Calculations on the reaction Zn(PEt3)* + PEt3(g) → Zn(PEt3)2* at a top Zn atom (originally bonded to 4 F and 1 O) on surface-fluorinated wurtzite ZnO(10-10), θ(F) = 11.9 nm⁻² (1.34 nm² cell) with rev-vdW-DF2//r²SCAN+rVV10 (remark: not checked against measurements; a state may be metastable; crowded by its periodic images; the surface is metastable, as it has a lower form) yield an energy of reaction for ligand uptake of -1.43 eV. Calculations on the reaction Li* + F* + HI(g) → LiI* + HF(g) at a top Li atom (originally bonded to 5 F) on LiF(100) (1.18 nm² cell) with HSE06-D3(BJ)//r²SCAN+rVV10 (remark: not checked against measurements) yield an energy of reaction for ligand uptake of 0.12 eV.